hexagonal YGaO3 in No. 185 by SCAN (remark: doubtful: it includes the strain energy of another functional's geometry) -> energy of formation -3.06 eV per atom
Ta2PdAl3 in No. 194 by PET-OMAD-S (machine-learned potential) -> energy of formation -0.52 eV per atom
HfZr7O4 in Cm by DFT (r2SCAN) -> energy of formation -1.96 eV per atom
Sr2Cu2CoO2S2 in No. 139 by hybrid DFT (HSE06) (remark: doubtful: it includes the strain energy of another functional's geometry) -> energy of formation -1.52 eV per atom